Formula & Case & Method & Remark & Length of the shortest gallium–oxygen bond [Å] & Longest Ga–O bond length [Å] & Ga–O bond length to the adsorbate [Å] \\
\hline
OH-terminated amorphous InGaZnO$_{4}$ (6.9 OH nm⁻²) & surface Ga atom (bonded to 4 O, and to O of the adsorbate; 2.4 Å below the adsorbate-free surface's top heavy atom) beside reacted hexafluoroacetylacetone (enol) (split into C5HF6O2 (on Ga) and H (on O)), adsorbate coverage of 0.86 per nm² & r2SCAN+rVV10 & one small patch, and a learned potential made the glass; the surface is metastable, as it has a lower form; other products may be lower & 1.87 & 1.92 & 2.26 \\